α-quartz SiO$_{2}$, yttrium atom occupying a silicon lattice site, charge -1, atom: O with 1 Si at 1.57 Å and 1 Y at 2.09 Å, 2.1 Å from the defect by r²SCAN -> ground-state Bader charge of O -1.53 e, shift in the QTAIM atomic charge of O from its value in the defect-free crystal 0.09 e
Cu(100) under 1.5% of biaxial compression by r²SCAN+rVV10 -> E$_{d}$ − E$_{F}$ (outermost-layer Cu atoms) -2.54 eV
C15 Al2Sc [Fd-3m], r2SCAN structure by PBEsol + Boltzmann transport with a constant relaxation time (remark: the same calculation in r2SCAN missed its lab check on Hall coefficients for a constant mean free path) -> ordinary R$_{H}$ at 295 K (low-field limit, negative if electron-like) 4.28 ×10⁻¹⁰ m³/C
(111) superlattice composed of the perovskites SrTiO$_{3}$ and CaTiO$_{3}$, 1 and 3 cation planes in turn, stress-free, space group P21, pseudocubic axes a ≤ b ≤ c, single domain at 0 K and fixed strain by GGA-PBEsol (remark: the same calculation in r2SCAN+rVV10 missed its lab check; functionals disagree on how polar it is; the cell is polar, so this may be a frozen ferroelectric's response; omits the quantum motion that keeps real SrTiO3 non-polar) -> mean static dielectric constant ε$_{0}$ 405, ε$_{⊥}$(ω = 0) normal to the layers 457, static k-value in the a direction 660, static permittivity in the b direction 277, total (ionic + electronic) dielectric constant in the c direction 277
diamond cubic Si [#227], complex of substitutional antimony and interstitial carbon, charge +1, atom: Si with 1 C at 1.77 Å, 2 Si at 2.31 Å and 1 Sb at 2.69 Å, 1.8 Å from the defect by PBEsol ΔSCF on r²SCAN geometries (remark: such values missed their lab check; one k-point can split like atoms by about 0.3 eV; the frozen core may make Si's shifts 10 to 20% too large) -> Si 2p binding energy shift with respect to the pristine bulk 0.65 eV
gaseous CrO2(OiPr), name: isopropoxodioxochromium by ωB97M-V//ωB97X-D3(BJ) (remark: not checked against measurements) -> adiabatic IE with rearrangement upon ionization 8.22 eV
(501)[010] symmetric tilt grain boundary in θ-CuAl2 by r²SCAN + Landauer transport (remark: this method missed its lab check on pure metals' clean boundaries; may include another fault beside the boundary) -> areal resistance 1.05 fΩ m², average probability of electron reflection 49.6 %, Landauer conductance per unit cross-sectional area 0.4707 ×10¹⁵ S/m²
Rh2As [Fm-3m], r2SCAN structure by r²SCAN + Boltzmann transport with a constant mean free path (remark: this method missed its lab check) -> effective carrier density derived from the magnitude of the averaged Hall coefficient at 295 K 2.27 ×10²² cm⁻³, Hall mobility at 295 K divided by the mean free path in nm 2.67 cm2/V·s
SiCl$_{2}$N(CH$_{3}$)$_{2}$* → SiClN(CH$_{3}$)$_{2}$* + Cl* on the Si-terminated NbSi$_{2}$(10$\bar{1}$2) surface by rev-vdW-DF2 (remark: not checked against measurements) -> energy of reaction with all species adsorbed separately -0.35 eV
dissociation step O$_{2}$(a) → 2 O(a) over Ru(0001) with an adlayer of 2.9 C$_{2}$H$_{5}$ per nm², 1.02 nm² cell by harmonic transition-state theory on r²SCAN+rVV10//rev-vdW-DF2 (remark: the same calculation in rev-vdW-DF2 missed its lab check on clean surfaces' barriers; the layer rearranges into a higher form than its reference, and a lower one may exist; the search may have missed a lower arrangement of the layer; no saddle, as the path falls straight to the products) -> log10 of the backward rate constant in site⁻¹ s⁻¹ at 300 °C and unit coverages -24.4
cubic ZnAg$_{2}$Mg [#225], r2SCAN structure by HSE -> ρ₀λ product (constant mean free path approximation) 8.77 ×10⁻¹⁶ Ω m²
gaseous MoBr(CO)3⁺, triplet, cation of: bromotricarbonylmolybdenum by r²SCAN-D4//ωB97X-D3(BJ) -> electronic energy of the quintet relative to the triplet 0.61 eV
amorphous AlOF (a-AlOF), reaction AlBr2* + F* → Al vacancy + AlFBr2(g) at a top Al atom (originally bonded to 4 F and 2 O), in a rebuilt form of the surface, 1.39 nm² cell by ωB97M-V//r²SCAN+rVV10 (remark: not checked against measurements; a state may be metastable; one site of one small amorphous model) -> etch product desorption energy 5.21 eV
aqueous reaction between the OH⁻ anion and SiH$_{2}$(SiH$_{3}$)-H (a cluster analogue of silicon) that breaks the Si–H bond, 3 further explicit waters, etchant at 1 mol/L, associative path by LC-ωPBE-D3(BJ)/SMD//B3LYP-D4 (remark: this method missed its lab check; the change with temperature is unreliable) -> log10 of the per-bond transition state theory rate in s⁻¹ at 80 °C in 1 M etchant 0.7
orthorhombic RhSi [#62], 0.2 at.% excess Rh by PBEsol + dilute-defect thermodynamics (remark: the same calculation in r2SCAN missed its lab check on diffusion in compounds; a lower path may exist) -> E$_{a}$^eff (V_Rh, a axis, 300 °C), formation + migration 6.40 eV, E$_{a}$ = E$_{f}$ + E$_{m}$ for diffusion along [100] mediated by Rh antisite-vacancy pairs at 300 °C, effective value 1.82 eV, E$_{a}$ = E$_{f}$ + E$_{m}$ for diffusion along [100] mediated by Si antisite-vacancy pairs at 300 °C, effective value 12.13 eV, effective diffusion activation energy parallel to a at 300 °C, divacancy mechanism, including formation and migration terms 5.02 eV, effective diffusion activation energy E$_{a}$ at 300 °C, Rh self-interstitial mechanism, a direction, sum of formation and migration energies 3.61 eV, effective diffusion activation energy E$_{a}$ at 300 °C, Si self-interstitial mechanism, a direction, sum of formation and migration energies 6.04 eV
Mo(111) slab with a single Ru-for-Mo substitution at 0.7 Å depth by r²SCAN+rVV10 on rescaled rev-vdW-DF2 geometries (remark: the same calculation in rev-vdW-DF2 missed its lab check on pure metals) -> energy to replace one molybdenum atom with ruthenium using the elemental solids as reservoirs 0.06 eV, E$_{segr}$ from a like site at 5.2 Å depth to this site (negative if exothermic) -0.51 eV